DFT results

crystal & system & theory & remark & result \\
\hline
gaseous CuCl(py)⁺ & doublet, cation of: chloro(pyridine)copper & ωB97X-D3(BJ) & - & ZPE 2.535 eV \\
gaseous RhCl(OH)⁻ & triplet, anion of: chloro(hydroxo)rhodium & ωB97X-D3(BJ) & - & ZPE 0.344 eV \\
gaseous nBu & name: butyl radical & ωB97X-D3(BJ) & - & ZPE 3.196 eV \\
gaseous MoBr(CO)3 & name: bromotricarbonylmolybdenum & ωB97X-D3(BJ) & - & ZPE 0.696 eV; lowest harmonic vibrational wavenumber 23 1/cm; maximum harmonic vibrational wavenumber 2154 1/cm \\
gaseous SnH3(OiPr)⁺ & doublet, cation of: trihydrido(isopropoxo)tin & ωB97X-D3(BJ) & - & ZPE 3.190 eV \\
gaseous Co(NMe2)⁺ & quartet, cation of: (dimethylamido)cobalt & ωB97X-D3(BJ) & - & ZPE 2.206 eV \\
gaseous Zn(allyl)2 & name: bis(allyl)zinc & ωB97X-D3(BJ) & - & ZPE 3.802 eV \\
gaseous Rh(OAc) & name: (acetato)rhodium & ωB97X-D3(BJ) & - & ZPE 1.388 eV; lowest harmonic vibrational wavenumber 35 1/cm; maximum harmonic vibrational wavenumber 3188 1/cm \\
gaseous SiH3(CH2Ph) & name: (benzyl)silane & ωB97X-D3(BJ) & - & ZPE 3.947 eV \\
gaseous V(NMe2)2⁻ & quintet, anion of: bis(dimethylamido)vanadium & ωB97X-D3(BJ) & a ground state's spin is unsure & ZPE 4.353 eV \\
gaseous IrCl⁺ & quartet, cation of: iridium monochloride & ωB97X-D3(BJ) & - & ZPE 0.028 eV; vibrational frequency (harmonic) 451 1/cm \\
gaseous Rh(NO)⁻ & doublet, anion of: nitrosylrhodium & ωB97X-D3(BJ) & - & ZPE 0.162 eV \\